Compound  Symmetry  Case  Method  Remark  Result
Co2Al5 intermetallic  P63/mmc  absolute temperature 600 K  r²SCAN  -  frequency below which heat is carried (50%) 93 cm-1; frequency below which heat is carried (90%) 203 cm-1
BaTeS2  Imm2  holes  HSE06 with spin–orbit coupling  -  Seebeck coefficient at 600 K (doping 1e+18 per cm³) 546 μV/K; Seebeck coefficient at 600 K (doping 1e+19 per cm³) 350 μV/K; Seebeck coefficient at 600 K (doping 1e+20 per cm³) 172 μV/K; Seebeck coefficient at 600 K (doping 1e+21 per cm³) 71 μV/K
vysotskite (palladium sulfide)  -  electrons  r²SCAN with spin–orbit coupling  The undoped crystal's own electrons and holes change the coefficient by 10 μV/K or more up to 10¹⁸ per cm³ at 300 K, up to 10¹⁹ at 600 K and up to 10²⁰ at 900 K, and the second set's often at heavier doping and lower temperature too. Those values hang on the gap, and on giving electrons and holes the same relaxation time. r2SCAN usually makes a gap too narrow. HSE06 gives these bands a gap of 0.87 eV  highest power factor over relaxation time (300 K) 2.6 ×10¹⁰ W/(m K² s); highest power factor over relaxation time (600 K) 8.3 ×10¹⁰ W/(m K² s); highest power factor over relaxation time (900 K) 22 ×10¹⁰ W/(m K² s)
Gd3Bi5O12  I-43m  -  r²SCAN and HSE06  -  highest polar longitudinal frequency 647 cm-1
Sr3O6P  Cmc21  -  r²SCAN and HSE06  -  elastic constant (C44) 38.3 GPa; elastic constant (C55) 40.3 GPa; elastic constant (C66) 15.6 GPa
gold(I) fluoride  P21/m  holes  HSE06 with spin–orbit coupling  -  Seebeck coefficient at 300 K (doping 1e+18 per cm³) 365 μV/K; Seebeck coefficient at 300 K (doping 1e+19 per cm³) 220 μV/K; Seebeck coefficient at 300 K (doping 1e+20 per cm³) 74 μV/K
BaMgS2O8  R-3  absolute temperature 600 K  r²SCAN  -  frequency below which heat is carried (50%) 57 cm-1; frequency below which heat is carried (90%) 195 cm-1
SrGe2O5  P-1  -  r²SCAN  -  rms displacement at 298 K (O, a) 0.078 Å; rms displacement at 298 K (O, b) 0.076 Å; rms displacement at 298 K (O, c) 0.080 Å